Computed values

Ta<sub>2</sub>WMo<sub>6</sub> (C2/m, no. 12) by r2SCAN+SOC (remark: doubtful: it includes the strain energy of another functional's geometry) => E<sub>form</sub> -0.10 eV per atom
K<sub>4</sub>ZnAsP (R3m, no. 160) by LDA (remark: doubtful: it includes the strain energy of another functional's geometry) => E<sub>form</sub> -0.43 eV per atom
Hf<sub>6</sub>AlGaP (P-6, no. 174) by MS0 (remark: doubtful: it includes the strain energy of another functional's geometry) => E<sub>form</sub> -0.59 eV per atom
AgGe2Te3 (C2/m), C2/m order by HSE06 (remark: doubtful: it includes the strain energy of another functional's geometry) => E<sub>form</sub> -0.04 eV per atom
K<sub>2</sub>TeCl<sub>4</sub>Br<sub>2</sub> (I4/mmm, no. 139) by r²SCAN => E<sub>form</sub> -1.37 eV per atom
Zr<sub>3</sub>PtPdNiAl<sub>3</sub> (P-62c, no. 190) by HSE06 (remark: doubtful: it includes the strain energy of another functional's geometry) => E<sub>form</sub> -0.95 eV per atom
PbS (I4/mmm, no. 139) by RPA@r2SCAN (remark: doubtful: it includes the strain energy of another functional's geometry) => E<sub>form</sub> -0.63 eV per atom [experiment: PbS (Fm-3m): formation enthalpy = -100.4 kJ/mol, or -0.5203 eV/atom (298 K)]
Ba<sub>2</sub>GeO<sub>4</sub> (I4/mmm, no. 139) by LDA (remark: doubtful: it includes the strain energy of another functional's geometry) => E<sub>form</sub> -2.77 eV per atom
KAgO<sub>2</sub> (Cmcm, no. 63) by PBEsol => E<sub>form</sub> -0.73 eV per atom
Sc<sub>4</sub>SbTe<sub>2</sub>Se (I4/mmm, no. 139) by SOGGA => E<sub>form</sub> -1.21 eV per atom
UAsTe (I4/mmm, no. 139) by r²SCAN => E<sub>form</sub> -0.95 eV per atom
RuCoNi2Al4 (Amm2) by PBEsol => E<sub>form</sub> -0.67 eV per atom
Hf<sub>3</sub>SnSe<sub>7</sub>Te (P3m1, no. 156) by LDA (remark: doubtful: it includes the strain energy of another functional's geometry) => E<sub>form</sub> -1.02 eV per atom
CdZrF<sub>6</sub> (R-3, no. 148) by mBEEF => E<sub>form</sub> -3.43 eV per atom
PbGe3Te4 (R-3m) by r²SCAN => E<sub>form</sub> -0.11 eV per atom
PdPtAu7 (P-31m) by MS1 (remark: doubtful: it includes the strain energy of another functional's geometry) => E<sub>form</sub> 0.00 eV per atom
CuNi<sub>2</sub>Sn (P4/mmm, no. 123) by PET-OMat-S (machine-learned potential) => E<sub>form</sub> -0.12 eV per atom
MgScGa6 (P4/mmm) by HSE06 (remark: doubtful: it includes the strain energy of another functional's geometry) => E<sub>form</sub> -0.27 eV per atom
AuVO<sub>3</sub> (R-3, no. 148) by r²SCAN => E<sub>form</sub> -1.57 eV per atom
Ni<sub>2</sub>CoGe (F-43m, no. 216) by r²SCAN => E<sub>form</sub> -0.06 eV per atom
In5Ga3As8 (C2/m) by BEEF-vdW (remark: doubtful: it includes the strain energy of another functional's geometry) => E<sub>form</sub> 0.02 eV per atom
Co<sub>4</sub>IrPtNi<sub>2</sub>Al<sub>8</sub> (Fmm2, no. 42) by MACE-MPA-0 (machine-learned potential) => E<sub>form</sub> -0.69 eV per atom
TiPt<sub>2</sub>S<sub>2</sub>Se<sub>4</sub> (P-3m1, no. 164) by r2SCAN+D3(BJ) => E<sub>form</sub> -0.79 eV per atom
CaGe<sub>4</sub>O<sub>4</sub> (I4<sub>1</sub>/amd, no. 141) by PBEsol (remark: doubtful: two programs disagree under PBEsol) => E<sub>form</sub> -0.72 eV per atom